crystal & case & method & remark & result \\
\hline
an O vacancy near the interface of amorphous Al2O3 on amorphous In3GaZn2O8 & 0.4 Å into the amorphous In3GaZn2O8 from interface 1 & HISS & one site in one model; a metastable level in HSE06; the glass itself may hold the carrier; the same calculation in HSE06 missed its lab check & (+1/0) charge transition level above the VBM of amorphous In$_3$GaZn$_2$O$_8$ 2.55 eV \\
O-vacancy defect near the interface of an amorphous HfO$_2$ film on amorphous In$_3$GaZn$_2$O$_8$ & 0.0 Å into the amorphous HfO2 from interface 2 & TASK & one site in one model; one charge is only metastable; includes a wider rearrangement of the stack; a lower structure may be missing; the same calculation in HSE06 missed its lab check & (+2/0) charge transition level above the VBM of amorphous In$_3$GaZn$_2$O$_8$ 2.48 eV \\